Simulation summary

Within r²SCAN, δ-dinickel silicide is found to have a total magnetic moment per atom of 0.00 Bohr magnetons per atom.
Within HSE, the copper zinc gallium selenide CuZn₂GaSe₄ [I4̄] is found to have a volume per atom of 22.6 Å^3/atom.
Within r2SCAN+U, the (010) facet of zinc tungsten molybdenum oxide Zn₁₆W₇MoO₃₂ [C2] is found to have a surface energy γ of 0.30 J/m2.
Cd1 Sb4 Se7 [P3̄m1] was studied in HSE, where its theoretical Eg equals 0.43 eV.